DFT results

compound & case & functional & remark & result \\
\hline
slab model of the monoclinic Hf$_{0.5}$Zr$_{0.5}$O$_2$ (110) surface (P21/c, free-standing, 8 cation layers) & alternating Hf/Zr layers, coverage of 4 H$_2$O per 38 Å² surface cell on each side & one-shot HSE06 on r²SCAN+rVV10 orbitals and geometries & not checked against measurements; some molecules are loosely bound and turn easily; sensitive to the arrangement of H; the k-mesh can miss a band edge & depth of the bulk conduction band minimum below the higher of the two surface vacuum levels 2.01 eV; electron affinity (EA) based on the bulk conduction band edge, on the side where the vacuum level is lower 1.90 eV \\
a free-standing (011) film of 8 cation layers cut from monoclinic (P21/c) HfO2 & at -3% biaxial strain, bare & one-shot HSE06 on r²SCAN+rVV10 orbitals and geometries & not checked against measurements; the k-mesh can miss a band edge & electron affinity from the bulk CBM, averaged over both surfaces 2.38 eV \\
slab model of the monoclinic ZrO$_2$ ($\bar{1}$01) surface (P21/c, free-standing, 8 cation layers) & lattice relaxed parallel to the surface, original as-cut areas, both faces bare & r²SCAN+rVV10 & not checked against measurements; the k-mesh can miss a band edge & electron affinity from the bulk CBM, averaged over both surfaces 2.68 eV \\
a free-standing (101) film of 4 cation layers cut from anatase (I41/amd) TiO2 & 2×1 cell, with 4 HF taken up on each face per 39 Å² cell & one-shot HSE06 on r²SCAN+rVV10 orbitals and geometries & not checked against measurements; some molecules are loosely bound and turn easily; sensitive to the arrangement of H; one-shot gaps come out too wide in this compound; the k-mesh can miss a band edge & depth of the bulk conduction band minimum below the higher of the two surface vacuum levels 5.44 eV; electron affinity (EA) based on the bulk conduction band edge, on the side where the vacuum level is lower 4.98 eV \\